Simulation summary

low-cristobalite SiO2(101) (OCH3 coverage: 4.9 nm⁻²), band of the antisymmetric deformation of CH3 bonded to O (mixed with the umbrella of CH3 bonded to O; 16 modes per cell), 1.6 nm² cell | PBEsol (remark: such values missed their lab check in r2SCAN+rVV10) | harmonic wavenumber (intensity-weighted mean): 1426 cm-1
Cl-capped (001) face of silicon with 2×1 periodicity, band of the symmetric Si-Cl stretch of Cl bonded to Si (mixed with the motion of the slab's own bonds; Si-Si stretch of Si bonded to three Cl and Si; one mode per cell) at the reacting site after the step SiCl2(g) + Cl* → SiCl3* (at a surface Si atom), 2.4 nm² cell | PBEsol (remark: the product may have lower forms; less sure, as it couples to atoms that were held) | harmonic wavenumber: 384 cm-1